rhombohedral SnSi4 (#160), +1.5% biaxial strain parallel to (0001) by DFT-PBEsol => lattice constant a 4.052 Å, lattice constant c 48.82 Å, density 3.316 g/cm³, mean distance to the nearest neighbour 2.403 Å, shortest distance from Sn to its first shell of neighbours 2.530 Å, longest distance from Sn to its first shell of neighbours 2.595 Å
Zn2PBr (R3m), +2% biaxial strain in the (0001) plane by PBE+D3(BJ) => lattice constant a 4.065 Å, lattice constant c 20.13 Å, density 4.179 g/cm³, mean distance to the nearest neighbour 2.379 Å, shortest distance from Br to its first shell of neighbours 2.662 Å, longest distance from Br to its first shell of neighbours 2.662 Å
orthorhombic KNaTaNbO6 (#47), -2.4% biaxial strain parallel to (100) by DFT-PBEsol => lattice constant a 4.001 Å, lattice constant b 5.475 Å, lattice constant c 5.477 Å, density 5.978 g/cm³, mean distance to the nearest neighbour 2.108 Å, shortest distance from Ta to its first shell of neighbours 1.940 Å
high quartz (SiO2), under uniaxial strain of -0.5% in the [0001] direction by DFT-PBE => lattice constant a 5.117 Å, lattice constant c 5.560 Å, density 2.374 g/cm³, mean distance to the nearest neighbour 1.622 Å, shortest distance from O to its first shell of neighbours 1.622 Å, longest distance from O to its first shell of neighbours 1.622 Å [experimental value: unstrained SiO2 (high quartz (hexagonal, called α in source), P6222): density = 2.533 g/cm³ (high-temperature form); unstrained SiO2 (β-quartz, P6222): a = 5.01, c = 5.446 Å]